| Compound | Symmetry | Case | Functional | Density of states within about 0.4 eV of the Fermi level [states/eV per atom] | Spin polarisation near the Fermi level [%] | Net spin moment of the cell [μB] | Largest spin moment on one atom [μB] |
|---|---|---|---|---|---|---|---|
| Ba3ScIr2O9 | P-3m1 | K_Ba defect (site 1 of 2), 1/6 substitution | r²SCAN | 0.585 | 0.18 | 0.144 | 0.024 |